First-principles data

## CoCdOS, film with its surfaces parallel to the (100) planes, thickness t ≈ 11 Å (ordered-cell indices)
HSE06 results
net moment: 0.55 μB per atom

## orthorhombic CrTlO$_2$Cl$_2$ (space group Pmm2), Co at the Cr position (CoCr), 1 out of 4
LDA results
remark: doubtful: the moment doesn't fit the electron count, so bands are partly filled on this k-mesh
net spin moment of the cell: 10.81 μB
largest spin moment on one atom: 2.661 μB

## paramontroseite VO2 (space group Pnma), Zr substituting for V, 1 in 8
HSE06 results
net spin moment of the cell: 7 μB

## triclinic SnNi$_8$As$_2$ (100) surface (space group P$\bar{1}$), 8.2-Å-thick slab
r²SCAN results
work function: 4.72 eV

## triclinic Nb$_2$Cu$_3$O$_8$ (010) surface (space group P$\bar{1}$), 9.6-Å-thick slab
HSE06 results
remark: not the ground state
net moment: 0.23 μB per atom

## MgLa2MnC (space group P4/mmm), Ge substituting for C, 1 in 6
MACE-MPA-0 (machine-learned potential) results
substitution energy: 0.68 eV

## monoclinic Cu$_3$Ag$_4$ (001) surface (space group C2/m), 15.1-Å-thick slab
HSE06 results
remark: doubtful: it includes the strain energy of another functional's geometry
surface energy: 0.90 J/m²

## monoclinic HfY$_5$N$_6$ (space group C2/m), neutral Y vacancy (VY) (site 3 of 3), 36-atom cell, chemical potentials of the pure elements
MACE-MPA-0 (machine-learned potential) results
defect formation energy: 5.01 eV